TaCu [P4/nmm] | r2SCAN | calculated band gap with SOC 0.00 eV
HfMnGa5 [P4/mmm] | r2SCAN | calculated band gap with SOC 0.00 eV
Mg2InN [Cmcm] | HSE06 | calculated band gap with SOC 0.00 eV
Au8Zn3In2 [Cmmm] | r2SCAN | calculated band gap with SOC 0.00 eV